Calculated properties

bare (111)-oriented palladium surface, surface Pd atom (bonded to 9 Pd, and to W of the adsorbate; 0.1 Å below the adsorbate-free surface's top heavy atom; one of 2 alike) beside the adsorbed product of the step WCl5 → WCl4* + Cl*, coverage = 0.95/nm2 by RPBE ΔSCF on r2SCAN+rVV10 geometries (remark: its lab check passed, but had no case like this; the product may have lower forms) → Pd 3d5/2 core-level binding energy (CLBE, Fermi-level reference, aligned to one measured peak) 335.87 eV, Pd 3d5/2 core-level shift with respect to the substrate line 0.79 eV